| Formula | Case | Functional | Remark | Initial-state O 1s binding-energy shift (relative to its element's mean in the defect-free film) [eV] | Initial-state O 1s binding-energy shift (relative to the same atom without the defect) [eV] |
|---|---|---|---|---|---|
| amorphous InGaZnO4 (cooled at 3 K/ps) | O atom (bonded to 2 In and 2 Zn; 3.03 Å from the defect) at interstitial H (charge +1; as a hydroxyl; nearest metals Zn at 2.6 Å, Ga at 2.6 Å, Zn at 2.7 Å, In at 2.8 Å and In at 3.2 Å) | r²SCAN | not checked against measurements; a learned potential made the glass; includes a lasting rearrangement of the glass; without the cell's charged background, about 0.2 eV higher per unit of positive charge; with the core hole its sign may differ | 0.47 | 0.10 |